First-principles data

[PET-MAD-S 1.6 (machine-learned potential)] SrBaF2 (space group R-3m, #166), (11-20) facet, thickness t = 8.8 Å: γ_surf = 0.4 J/m^2